First-principles data

Formula	System	Method	Remark	Initial-state O 1s binding-energy shift (relative to its element's mean in the defect-free film) [eV]	Initial-state O 1s binding-energy shift (relative to the same atom without the defect) [eV]
amorphous indium-zinc oxide (1:2 In:Zn)	O atom (bonded to 2 In and 2 Zn; 3.19 Å from the defect) at interstitial H (charge -1; as a hydroxyl; nearest metals Zn at 2.4 Å, In at 2.5 Å, Zn at 2.6 Å, In at 2.7 Å and Zn at 2.7 Å)	r²SCAN	not checked against measurements; a learned potential made the glass; it may ionize in a larger cell; metals trap two of the electrons, and in HSE06 such forms are almost never as stable as charge +1; without the cell's charged background, about 0.2 eV higher per unit of positive charge; with the core hole its sign may differ	-0.59	-0.52
amorphous indium-zinc oxide (1:1 In:Zn)	O atom (bonded to 2 In and 3 Zn; to 2 In and 2 Zn without the defect; 3.10 Å from the defect) at interstitial H (charge +1; as a hydroxyl; nearest metals In at 2.6 Å, In at 2.7 Å, In at 2.8 Å, Zn at 3.0 Å and In at 3.1 Å)	r²SCAN	not checked against measurements; a learned potential made the glass; without the cell's charged background, about 0.2 eV higher per unit of positive charge; with the core hole its sign may differ	0.09	0.17
amorphous In-Ga-Zn-O (In:Ga:Zn = 1:1:2)	O atom (bonded to 2 In, 1 Ga and 1 Zn; 2.81 Å from the defect) at an O vacancy holding one H (charge -1; as H on metal; the missing O was bonded to 1 In, 1 Ga and 1 Zn; nearest metals Ga at 1.7 Å, In at 2.2 Å, Zn at 2.4 Å, Zn at 3.1 Å and Zn at 3.2 Å)	r²SCAN	not checked against measurements; a learned potential made the glass; it may ionize in a larger cell; metals trap two of the electrons, and in HSE06 such forms are almost never as stable as charge +1; without the cell's charged background, about 0.2 eV higher per unit of positive charge; with the core hole its sign may differ	0.20	-0.06
amorphous In-Ga oxide (In:Ga = 1:1)	O atom (bonded to 3 Ga; 3.34 Å from the defect) at an O vacancy (charge 0; the missing O was bonded to 1 In and 2 Ga; nearest metals In at 1.3 Å, Ga at 1.6 Å, In at 3.5 Å, Ga at 3.5 Å and Ga at 3.5 Å)	r²SCAN	not checked against measurements; a learned potential made the glass; includes a lasting rearrangement of the glass; with the core hole its sign may differ	0.42	0.03
amorphous In-Ga-Zn oxide (In:Ga:Zn = 10:1:1)	O atom (bonded to 3 In and 1 Zn; 2.59 Å from the defect) at an O vacancy (charge 0; the missing O was bonded to 4 In; nearest metals In at 1.5 Å, In at 1.9 Å, In at 2.4 Å, In at 2.6 Å and In at 3.7 Å)	r²SCAN	not checked against measurements; a learned potential made the glass; includes a lasting rearrangement of the glass; with the core hole its sign may differ	-0.24	0.16
amorphous In-Ga-Zn oxide (In:Ga:Zn = 1:3:6)	O atom (neighbours Ga at 1.84 Å (which has 4 O), Zn at 1.94 Å (4 O), Zn at 1.98 Å (3 O), Zn at 2.30 Å (4 O); 2.55 Å from the defect) at interstitial H (charge -1; as H on metal; nearest metals Zn at 1.7 Å, Zn at 1.7 Å, Ga at 2.9 Å, Zn at 3.1 Å and Ga at 3.4 Å)	r²SCAN	not checked against measurements; a learned potential made the glass; usually not the lowest form at this charge; without the cell's charged background, about 0.2 eV higher per unit of positive charge; with the core hole its sign may differ	-0.07	-0.74
amorphous gallium-zinc oxide (2:1 Ga:Zn)	O atom (bonded to 1 Ga and 3 Zn; 2.84 Å from the defect) at an O vacancy holding one H (charge +1; as H on metal; the missing O was bonded to 2 Ga and 2 Zn; nearest metals Zn at 1.9 Å, Ga at 1.9 Å, Zn at 2.4 Å, Ga at 2.4 Å and Zn at 3.4 Å)	r²SCAN	not checked against measurements; a learned potential made the glass; without the cell's charged background, about 0.2 eV higher per unit of positive charge; with the core hole its sign may differ	0.23	0.26
amorphous In-Ga-Zn-O (In:Ga:Zn = 1:3:2)	O atom (bonded to 2 Ga; 3.26 Å from the defect) at an O vacancy (charge +2; the missing O was bonded to 2 In and 1 Ga; nearest metals In at 2.2 Å, Ga at 2.8 Å, In at 3.0 Å, Zn at 3.2 Å and Ga at 3.3 Å)	r²SCAN	not checked against measurements; a learned potential made the glass; without the cell's charged background, about 0.2 eV higher per unit of positive charge; with the core hole its sign may differ	-0.46	-0.10
amorphous gallium-zinc oxide (1:2 Ga:Zn)	O atom (bonded to 1 Ga and 3 Zn; 2.73 Å from the defect) at an O vacancy holding one H (charge +1; as H on metal; the missing O was bonded to 1 Ga and 3 Zn; nearest metals Ga at 1.9 Å, Zn at 2.0 Å, Zn at 2.5 Å, Zn at 2.6 Å and Zn at 3.5 Å)	r²SCAN	not checked against measurements; a learned potential made the glass; without the cell's charged background, about 0.2 eV higher per unit of positive charge; with the core hole its sign may differ	0.12	-0.07
amorphous gallium-zinc oxide (5:1 Ga:Zn)	O atom (bonded to 3 Ga; 3.15 Å from the defect) at interstitial H (charge +1; as a hydroxyl; nearest metals Ga at 2.4 Å, Ga at 2.4 Å, Ga at 2.8 Å, Ga at 3.0 Å and Ga at 3.1 Å)	r²SCAN	not checked against measurements; a learned potential made the glass; without the cell's charged background, about 0.2 eV higher per unit of positive charge; with the core hole its sign may differ	-0.01	0.03
a-InGaZnO4 model prepared by cooling at 3 K/ps	O atom (bonded to 1 In, 1 Ga and 1 Zn; 3.46 Å from the defect) at an O vacancy (charge 0; the missing O was bonded to 1 In, 1 Ga and 1 Zn; nearest metals Zn at 1.5 Å, In at 1.6 Å, Ga at 2.6 Å, Ga at 3.3 Å and In at 3.7 Å)	r²SCAN	not checked against measurements; a learned potential made the glass; with the core hole its sign may differ	0.32	-0.20
amorphous In-Ga-Zn-O (In:Ga:Zn = 1:4:1)	O atom (bonded to 2 In, 1 Ga and 1 Zn; 3.54 Å from the defect) at interstitial H (charge +1; as a hydroxyl; nearest metals Ga at 2.2 Å, Zn at 2.4 Å, Ga at 2.7 Å, In at 2.8 Å and In at 2.9 Å)	r²SCAN	not checked against measurements; a learned potential made the glass; without the cell's charged background, about 0.2 eV higher per unit of positive charge; with the core hole its sign may differ	-0.20	0.06
amorphous Ga-Zn oxide (Ga:Zn = 1:1)	O atom (bonded to 2 Ga and 1 Zn; 2.46 Å from the defect) at interstitial H (charge -1; as H on metal; nearest metals Zn at 1.6 Å, Ga at 1.8 Å, Zn at 2.4 Å, Ga at 3.0 Å and Zn at 3.1 Å)	r²SCAN	not checked against measurements; a learned potential made the glass; usually not the lowest form at this charge; without the cell's charged background, about 0.2 eV higher per unit of positive charge; with the core hole its sign may differ	-0.14	-0.41
amorphous indium-zinc oxide (1:5 In:Zn)	O atom (bonded to 2 In and 2 Zn; 3.32 Å from the defect) at an O vacancy holding one H (charge +1; as H on metal; the missing O was bonded to 4 Zn; nearest metals Zn at 1.9 Å, Zn at 2.0 Å, Zn at 2.2 Å, Zn at 2.3 Å and Zn at 2.7 Å)	r²SCAN	not checked against measurements; a learned potential made the glass; without the cell's charged background, about 0.2 eV higher per unit of positive charge; with the core hole its sign may differ	0.26	-0.02
amorphous In-Ga-Zn-O (In:Ga:Zn = 2:3:1)	O atom (bonded to 2 Ga and 2 Zn; 2.64 Å from the defect) at an O vacancy holding one H (charge -1; as H on metal; the missing O was bonded to 1 In and 2 Ga; nearest metals In at 1.8 Å, Ga at 1.8 Å, Ga at 2.4 Å, Zn at 2.8 Å and In at 2.9 Å)	r²SCAN	not checked against measurements; a learned potential made the glass; metals trap two of the electrons, and in HSE06 such forms are almost never as stable as charge +1; without the cell's charged background, about 0.2 eV higher per unit of positive charge; with the core hole its sign may differ	0.42	-0.13
amorphous In-Ga-Zn-O (In:Ga:Zn = 3:1:1)	O atom (bonded to 4 In; 3.12 Å from the defect) at interstitial H (charge -1; as a hydroxyl; nearest metals Ga at 2.4 Å, In at 2.5 Å, In at 2.6 Å, Ga at 2.9 Å and In at 3.1 Å)	r²SCAN	not checked against measurements; a learned potential made the glass; it may ionize in a larger cell; metals trap two of the electrons, and in HSE06 such forms are almost never as stable as charge +1; includes a lasting rearrangement of the glass; without the cell's charged background, about 0.2 eV higher per unit of positive charge; with the core hole its sign may differ	0.41	0.17
amorphous indium-zinc oxide (1:3 In:Zn)	O atom (bonded to 1 In and 3 Zn; 2.66 Å from the defect) at an O vacancy with one H 3.9 Å away (charge -1; as H on metal; the missing O was bonded to 1 In and 3 Zn; the metals nearest to the vacant site are Zn at 1.5 Å, Zn at 1.7 Å, Zn at 1.8 Å, Zn at 2.6 Å and Zn at 2.9 Å)	r²SCAN	not checked against measurements; a learned potential made the glass; metals trap two of the electrons, and in HSE06 such forms are almost never as stable as charge +1; without the cell's charged background, about 0.2 eV higher per unit of positive charge; with the core hole its sign may differ	0.01	-0.22
amorphous In-Ga-Zn oxide (In:Ga:Zn = 1:1:4)	O atom (neighbours Ga at 1.86 Å (which has 4 O), Zn at 1.93 Å (4 O), In at 2.13 Å (3 O); 2.64 Å from the defect) at an O vacancy (charge 0; the missing O was bonded to 1 In and 2 Zn; nearest metals Zn at 1.6 Å, Zn at 1.7 Å, In at 1.8 Å, Zn at 2.8 Å and In at 3.0 Å)	r²SCAN	not checked against measurements; a learned potential made the glass; with the core hole its sign may differ	-0.34	-0.80
amorphous indium-zinc oxide (5:1 In:Zn)	O atom (bonded to 4 In; 2.91 Å from the defect) at an O vacancy holding two H (charge 0; as two H on metals; the missing O was bonded to 3 In; nearest metals In at 1.8 Å, In at 2.3 Å, In at 2.4 Å, In at 3.1 Å and In at 3.3 Å)	r²SCAN	not checked against measurements; a learned potential made the glass; with the core hole its sign may differ	0.10	-0.07
amorphous gallium-zinc oxide (1:5 Ga:Zn)	O atom (bonded to 2 Ga and 1 Zn; 2.86 Å from the defect) at interstitial H (charge -1; as H on metal; nearest metals Zn at 1.7 Å, Zn at 1.8 Å, Zn at 2.9 Å, Zn at 3.0 Å and Ga at 3.1 Å)	r²SCAN	not checked against measurements; a learned potential made the glass; usually not the lowest form at this charge; without the cell's charged background, about 0.2 eV higher per unit of positive charge; with the core hole its sign may differ	0.05	-0.08
amorphous indium-gallium oxide (2:1 In:Ga)	O atom (bonded to 4 In; to 3 In without the defect; 2.67 Å from the defect) at an O vacancy holding two H (charge 0; as two H on metals; the missing O was bonded to 2 In and 1 Ga; nearest metals Ga at 1.9 Å, In at 2.0 Å, In at 2.1 Å, In at 3.4 Å and In at 3.8 Å)	r²SCAN	not checked against measurements; a learned potential made the glass; the structure isn't a minimum in HSE06; includes a lasting rearrangement of the glass; with the core hole its sign may differ	-0.24	0.03
amorphous In-Ga-Zn-O (In:Ga:Zn = 5:1:3)	O atom (bonded to 2 In and 2 Zn; to 2 In and 1 Zn without the defect; 2.53 Å from the defect) at an O vacancy holding one H (charge -1; as H on metal; the missing O was bonded to 2 In and 2 Zn; nearest metals In at 1.7 Å, In at 2.0 Å, Zn at 2.3 Å, Zn at 2.9 Å and Ga at 3.6 Å)	r²SCAN	not checked against measurements; a learned potential made the glass; it may ionize in a larger cell; metals trap two of the electrons, and in HSE06 such forms are almost never as stable as charge +1; without the cell's charged background, about 0.2 eV higher per unit of positive charge; with the core hole its sign may differ	-0.14	-0.10
amorphous indium-gallium oxide (1:2 In:Ga)	O atom (bonded to 3 Ga; 3.12 Å from the defect) at an O vacancy with one H 3.4 Å away (charge +1; as H on metal; the missing O was bonded to 1 In and 3 Ga; the metals nearest to the vacant site are Ga at 1.8 Å, Ga at 2.0 Å, Ga at 2.2 Å, In at 2.7 Å and Ga at 3.3 Å)	r²SCAN	not checked against measurements; a learned potential made the glass; without the cell's charged background, about 0.2 eV higher per unit of positive charge; with the core hole its sign may differ	0.17	0.43
amorphous In-Ga-Zn-O (In:Ga:Zn = 1:2:1)	O atom (bonded to 1 In, 2 Ga and 1 Zn; 3.64 Å from the defect) at an O vacancy holding one H (charge +1; as H on metal; the missing O was bonded to 1 In and 2 Zn; nearest metals Zn at 1.9 Å, In at 1.9 Å, Zn at 1.9 Å, Ga at 3.5 Å and Ga at 3.7 Å)	r²SCAN	not checked against measurements; a learned potential made the glass; includes a lasting rearrangement of the glass; without the cell's charged background, about 0.2 eV higher per unit of positive charge; with the core hole its sign may differ	0.59	0.01